First-principles data

| Compound | Space group | Functional | Result |
|---|---|---|---|
| AgZnInSe3 | Cm | r²SCAN | density 5.549 g/cc; nearest-neighbor distance averaged over all atoms 2.500 Å; unit-cell parameter a 13.93 Å; length of lattice vector b 4.157 Å; lattice parameter c 6.016 Å; cell angle beta (conventional cell) 115.6 degrees |
| CsYTeSe | R3m | GW (G0W0 from PBEsol) | computed electronic band gap 2.46 eV |
| TaW2VP4 | C2 | GGA-PBEsol | electron-phonon resistivity at 300 K 16.6 uOhm cm |
| Sc6Co2NiPt3 | I4mm | GGA-PBEsol | bulk elastic modulus 137 GPa |
| Nb2AlN | R-3m | GGA-PBEsol | lowest q = 0 optical phonon frequency ν_opt (minus sign if imaginary) 103.5 cm-1; ρph(300 K) in the ab plane 59.04 uOhm cm; 300 K lattice-scattering resistivity along c 199.8 uOhm cm; electron-phonon coupling constant λ 0.782; electron MFP at 300 K 1.942 nm |
| Mg2PbSiAs4 | I-4 | rVV10 | computed electronic band gap 0.53 eV |
| Na3VO8 | I-42m | r²SCAN | formation energy per atom -1.36 eV/atom |
| CsRbGeCl4 | I4mm | HSE | V/N 33.6 Å³ per atom |